Simulation summary

Compound	Symmetry	Case	Method	Density of states within about 0.2 eV of the Fermi energy [states/eV per atom]
SrCa3Rh	P-1	(001) surface, 7.0 Å film	HSE06	0.550
tetragonal Al5Ni4Ti	P4/mmm	-	HSE06	0.356
tetragonal Rh2Ti2La	I4/mmm	-	r2SCAN	0.904
BaPt2In	P63/mmc	(10-10) surface, 12.0 Å film	optB88-vdW	0.580